the gas-phase dissociation HfCl2(OMe) → HfCl(OMe) + Cl; r2SCAN-D4//ωB97X-D3(BJ) (remark: not checked against measurements; the spin-orbit correction may lower a closed shell slightly too much); BDE at 0 K: 5.44 eV
one Na atom on free-standing monolayer 1H-NbS2 with two S vacancies, one in each face and as close as they can be; rev-vdW-DF2 (remark: the same calculation in r2SCAN+rVV10 missed its lab check; a lower state that displaces an atom of the sheet isn't counted); maximum binding energy over all sites, relative to the free atom (positive = bound): 2.75 eV; ΔE at the most stable site vs. bulk Na: -1.73 eV; relative energy of the deepest site (zero: adatom on pristine sheet): 0.44 eV
unsupported (010) nanosheet comprising 6 cationic layers of m-Hf0.5Zr0.5O2 (P21/c), Hf and Zr in alternate planes, at -1.5% biaxial strain, bare; one-shot HSE06 on r2SCAN+rVV10 orbitals and geometries (remark: not checked against measurements; the k-mesh can miss a band edge); depth of the valence band maximum below the higher of the two surface vacuum levels: 9.11 eV; ionization energy (IE) on the side with the lower vacuum energy: 9.08 eV; electron affinity of the surface with the higher vacuum level: 3.76 eV; E_vac − E_CBM on the side where the vacuum level is lower: 3.73 eV; calculated E_gap (counting any surface states): 5.3 eV
a Ga vacancy near the interface of amorphous HfO2 on amorphous InGa3Zn2O8, 3.0 Å into the amorphous InGa3Zn2O8 from interface 1; HISS (remark: one site in one model; includes a wider rearrangement of the stack; the same calculation in HSE06 missed its lab check); Et − Ev (0/-3), a-InGa3Zn2O8: 2.68 eV
ScNiGe in Pnma, r2SCAN structure, axes b < a < c; r2SCAN+SOC + Boltzmann transport with a constant mean free path (remark: the same calculation in r2SCAN missed its lab check; so anisotropic that a polycrystal's value can lie far from the mean); apparent charge-carrier density from the modulus of the mean Hall constant at 295 K: 2.16 ×10²² cm⁻³; Hall mobility μH at 295 K per nanometer of mean free path: 1.71 cm2/V·s
I⁺ + F⁻ ion-pair channel in gas-phase electron–IF collisions; B2GP-PLYP-D3(BJ)//ωB97X-D3(BJ) (remark: not checked against measurements); 0 K thermochemical limit for the reaction: 9.51 eV
Mo(CO)4 adsorbed on Si-terminated Mo3Si(110); rev-vdW-DF2 (remark: some starts fell apart, so it may be short-lived); shortest interfacial Mo–Si bond, adsorbate Mo to surface Si: 2.74 Å; minimum Mo-Mo bond length between adsorbate and surface: 2.89 Å; longest Mo-C bond length in the adsorbate: 2.04 Å; C–O bond distance in the adsorbate: 1.16 Å
bare TiN(100), reaction [CO2]H* + RuO4 → [CO2]ORuO2(OH)* at a full inhibitor layer of HCOOH (bound by HCOOH → CHO2* + ½ H2; 5.6 per nm²), 1.78 nm² cell, gas at 10 Pa; transition-state theory on r2SCAN+rVV10 (remark: not checked against measurements; its electronic state is in doubt; the adsorbed precursor is ionized, so this holds only at about one per cell; with estimated vibrations); Arrhenius Ea of the reaction from the adsorbed state at 250 °C: 0.34 eV; log10(ν / s⁻¹) of the reaction out of the adsorbed state at 250 °C: 10.8; log10 of the surface reaction rate constant relative to the adsorbed state, k in s⁻¹, T = 250 °C: 7.5
a-InGaZnO (In:Ga:Zn = 1:1:2), O atom (bonded to 2 In and 1 Ga; 2.74 Å from the defect) at interstitial H (charge -1; as a hydroxyl; nearest metals Zn at 2.6 Å, Zn at 2.6 Å, Ga at 2.6 Å, Ga at 2.6 Å and In at 2.9 Å); r2SCAN meta-GGA (remark: not checked against measurements; a learned potential made the glass; metals trap two of the electrons, and in HSE06 such forms are almost never as stable as charge +1; includes a lasting rearrangement of the glass; without the cell's charged background, about 0.2 eV higher per unit of positive charge; with the core hole its sign may differ); O 1s XPS binding energy shift (initial-state approximation) referenced to the mean of all O sites in the defect-free film: -0.18 eV; initial-state O 1s core-level shift (CLS) from the same atom's binding energy in the pristine structure: -0.28 eV
amorphous In-Zn oxide (In:Zn = 1:2), O atom (bonded to 1 In and 3 Zn; 3.10 Å from the defect) at an O vacancy holding two H (charge 0; as two H on metals; the missing O was bonded to 2 In and 2 Zn; nearest metals Zn at 1.9 Å, In at 2.1 Å, In at 2.2 Å, Zn at 3.0 Å and Zn at 3.3 Å); HSE06 on r2SCAN geometries (remark: such values missed their lab check; a learned potential made the glass); ¹⁷O NMR quadrupolar coupling parameter C_Q: 2.07 MHz
Co(CO)(NO)(PH3)⁺ → Co(CO)(PH3)⁺ + NO (gas phase); ωB97M-V//ωB97X-D3(BJ) (remark: not checked against measurements; unsure, as CCSD(T) disagrees; spin-contaminated); dissociation energy (T = 0 K): 0.84 eV
gas-phase dissociative electron attachment e⁻ + Si(vinyl)Cl2 → Si(vinyl)Cl⁻ + Cl; r2SCAN-D4//ωB97X-D3(BJ) (remark: not checked against measurements); 0 K thermochemical limit for the reaction: 2.18 eV
hcp Ru in P63/mmc, F migration by the interstitial mechanism, path: the lowest for long-range travel along one line; DFT (PBEsol); diffusion barrier: 0.49 eV
Ni1 Pd1 Te1 in #62, r2SCAN structure, axes b < c < a; HSE06 + Boltzmann transport with a constant mean free path (remark: the same calculation in r2SCAN missed its lab check); 295 K ordinary Hall coeff. (low field, B along a, − for electrons, + for holes): -3.54 ×10⁻¹⁰ m³/C; weak-field ordinary Hall coefficient at 295 K with the magnetic field along the b axis: -7.22 ×10⁻¹⁰ m³/C; low-field ordinary Hall coefficient RH at 295 K for B ∥ c: 1.08 ×10⁻¹⁰ m³/C; ordinary Hall coefficient R0 in the weak-field limit at 295 K, averaged over directions (negative for electron-like carriers): -3.23 ×10⁻¹⁰ m³/C
gaseous ZrOF2, name: difluorooxozirconium; binary-encounter-Bethe (BEB) theory on Hartree-Fock orbitals with an ωB97M-V threshold (remark: not checked against measurements; Hartree-Fock's electronic state may differ from DFT's); rate coefficient for ionization by electron impact (Maxwell–Boltzmann distribution, k_BT_e = 2 eV): 8.4e-17 m³/s; rate coefficient for ionization by electron impact (Maxwell–Boltzmann distribution, k_BT_e = 3 eV): 8.3e-16 m³/s; rate coefficient for ionization by electron impact (Maxwell–Boltzmann distribution, k_BT_e = 5 eV): 6.4e-15 m³/s; rate coefficient for ionization by electron impact (Maxwell–Boltzmann distribution, k_BT_e = 10 eV): 3.9e-14 m³/s
clean Si0.5Ge0.5(100)-p(2×2) with buckled dimers, Si atom (in C3H9Si; bonded to 3 C, and to Ge of the surface) of reacted SiMe3Cl (split into C3H9Si (on Ge) and Cl (on Si)), coverage 0.82 per nm²; PBEsol ΔSCF on r2SCAN+rVV10 geometries (remark: its lab check passed, but had no case like this; one random arrangement of the alloy; other products may be lower); Si 2p3/2 binding energy (referenced to the vacuum level of the adsorbate-free surface, calibrated to one measured line): 104.76 eV; XPS chemical shift of Si 2p3/2 from the substrate component: 0.47 eV
aqueous oxidation of the Si-H bond of Si(SiH3)(CH3)(OH)-H (a cluster model of silicon with carbon) by HO2⁻, 3 further explicit waters, etchant at 1 mol/L, multistep oxidation; LC-ωPBE-D3(BJ)/SMD//B3LYP-D4 (remark: this method missed its lab check); activation free energy at 25 °C (largest rise from the reactants or any earlier minimum): 90.8 kJ/mol; base-10 logarithm of the per-bond Eyring rate in s⁻¹ at 25 °C and an etchant concentration of 1 mol L⁻¹: -3.1
bond scission in Mo(NH)F5* to give MoF5* and NH* on a β-Mo2N(001) slab terminated by Mo and N atoms; harmonic transition-state theory on r2SCAN+rVV10//rev-vdW-DF2 (remark: the same calculation in rev-vdW-DF2 missed its lab check on barriers; may include the slab's own magnetism); log10 of the forward rate coefficient in s⁻¹ at 200 °C: 8.9; log10 of the forward rate coefficient in s⁻¹ at 300 °C: 9.5; log10 of the forward rate coefficient in s⁻¹ at 400 °C: 9.8; log10 of the reverse reaction rate per site in s⁻¹ at unit coverages and 300 °C: -8.1
clean (2×1)-reconstructed Si0.75Ge0.25(001) under −1.0% epitaxial strain, matched to Si, reaction Si2H6(g) → Si2H5* + H* (dissociative adsorption) at the two atoms of one dimer (bare Si and bare Si), 2.36 nm² cell; transition-state theory on HSE06-D3(BJ)//r2SCAN+rVV10 (remark: r2SCAN+rVV10 missed its lab check on barriers; one random arrangement of the alloy); log10 of the rate coefficient in s⁻¹ for crossing the barrier out of the adsorbed state at 1000 °C: 10.8
Al1 Ir1 in #221, substrate-free layer, 1.82 nm thick, parallel to the (111) plane, 21 atomic layers, both faces Al-terminated; r2SCAN meta-GGA (remark: not checked against measurements); formation energy per atom relative to the bulk compound at 0 K (chemical potential of excess atoms taken from aluminum metal): 0.128 eV/atom; nominal-area surface energy γ (0 K, excess atoms at the chemical potential of bulk Al metal): 1.39 J/m2
wurtzite AlN co-doped with 12.5% Mg and 12.5% Zr on the cation sublattice, with the dopants restricted to every other basal plane, stress-free, Al36Mg6Zr6N48 cell; HSE06 hybrid DFT; static dielectric constant perpendicular to c at fixed strain: 9.05; ε33^S (static): 10.90
bare tungsten(110), reaction [C7H5O]* + Mo(CO)6 → [C7H5O]Mo(CO)5* + CO at a full inhibitor layer of benzaldehyde (bound by benzaldehyde → C7H5O* + ½ H2; 2.0 per nm²), 1.48 nm² cell, gas at 10 Pa; transition-state theory on rev-vdW-DF2//r2SCAN+rVV10 (remark: not checked against measurements; with estimated vibrations); log10 of the surface reaction rate constant relative to the adsorbed state, k in s⁻¹, T = 250 °C: -0.3
one Pd atom on free-standing graphene with a divacancy; r2SCAN+rVV10 (remark: this method missed its lab check); maximum binding energy over all sites, relative to the free atom (positive = bound): 5.01 eV; transition-state energy for penetration relative to the free atom: -4.88 eV; ΔE at the most stable site vs. bulk Pd: -0.57 eV; E_f of the penetration transition state (μ_Pd = bulk Pd): -0.44 eV; relative energy of the deepest site (zero: adatom on pristine sheet): -3.49 eV; ETS for penetration vs. adatom on the pristine sheet: -3.36 eV
cyclo[CH(SiCl)CHCHCHCH]* + * → cyclo[CH(Si)CHCHCHCH]* + Cl* on CoSi(100) (Co/Si-terminated); harmonic transition-state theory on optB88-vdW//rev-vdW-DF2 (remark: the same calculation in rev-vdW-DF2 missed its lab check on barriers; the saddle has no imaginary mode on a rigid slab; the saddle is mainly another motion than the bond's breaking); log10 of the forward rate coefficient in s⁻¹ at 200 °C: 8.1; log10 of the forward rate coefficient in s⁻¹ at 300 °C: 9.0; log10 of the forward rate coefficient in s⁻¹ at 400 °C: 9.6; log10 of the reverse reaction rate per site in s⁻¹ at unit coverages and 300 °C: 12.3
gas-phase reaction Ti(OMe)4 → TiH(OMe)3 + HCHO; PBE0-D3(BJ) (remark: not checked against measurements); ΔH_rxn at 298 K: 241.2 kJ/mol; reaction entropy at a temperature of 298 K and a pressure of 1 bar: 151 J/(mol K)
4H-SiC (P63mc) with a substitutional In concentration of 1.0×10²¹/cm³ (2.08% of Si lattice sites), periodic array of neutral dopants, site beside 4 C (hexagonal), at the undoped r2SCAN lattice, site symmetry 3m, no spin-orbit coupling; LAK on r2SCAN geometries (remark: not checked against measurements; another form is close in energy, and other methods may prefer it); doping-induced energy shift of the lowest sublevel of the split minority-spin conduction band minimum: 0.013 eV; spectral weight (SW) of the lowest-energy minority-spin level arising from CBM splitting: 28 %; doping-induced energy shift of the second-lowest CBM sublevel, minority spin: 0.062 eV; 2nd-lowest Ec sublevel spectral weight (minority spin): 57 %; shift on doping of the third-lowest level into which the conduction band edge splits (minority spin): 0.236 eV; spectral weight of the third-lowest level into which the conduction band edge splits (minority spin): 8 %
gas-phase reaction Si(CH3)3(OCH(CH2N(CH3)2)(CH3)) → Si(CH3)3(OC(CH2)(CH3)) + HN(CH3)2; ωB97M(2)//PBE0-D3(BJ) (remark: not checked against measurements); ΔrH(298 K): 64.2 kJ/mol
gas-phase dissociation SeCl(NMe2) → Se(NMe2) + Cl; PBE0-D3(BJ)//ωB97X-D3(BJ) (remark: not checked against measurements); BDE at 0 K: 2.57 eV
gas-phase dissociation SiHMe2⁺ → SiHMe⁺ + CH3; ωB97M-V//ωB97X-D3(BJ) (remark: not checked against measurements); dissociation energy (T = 0 K): 4.37 eV
amorphous SiO2 with 4.1×10¹⁴ OH/cm², reaction O-H* + Hf(NO3)4 → O-Hf(NO3)3* + HNO3 at a full inhibitor layer of bis(dimethylamino)dimethylsilane (bound by SiMe2(NMe2)2 + H* → SiC4H12N* + C2H7N; 2.1 per nm²), 1.45 nm² cell, gas at 10 Pa; transition-state theory on HSE06-D3(BJ)//r2SCAN+rVV10 (remark: not checked against measurements; from a constrained structure, not a true saddle; one patch of a glass that a learned potential made; the slab has a lower form; with estimated vibrations); log10 of the net rate per site in s⁻¹ at 150 °C, ignoring competing reactions: -9.1; log10 of the net rate per site in s⁻¹ at 250 °C, ignoring competing reactions: -7.8; log10 of the net rate per site in s⁻¹ at 350 °C, ignoring competing reactions: -6.9
titanium monoaluminide in #123, unsupported nanowire of diameter 0.47 nm with its axis along [110], made, indices of the four-atom cell, 3 atoms per repeat, as Al2Ti; RPBE on rescaled r2SCAN geometries (remark: this method missed its lab check on elements' work functions; the relaxation wasn't fully converged); work function: 3.78 eV
antipolar o-HfO2 (Pbca) with 3.12% Ba cation substitution compensated by 1.56% vacancies on the O sublattice, clamped to the polar phase's (111) plane at +2% biaxial strain, in its own lowest orientation, one quasi-random Hf31BaO63 cell; DFT (PBEsol) (remark: not checked against measurements); energy referenced to the polar Pca21 film: -6.4 meV per formula unit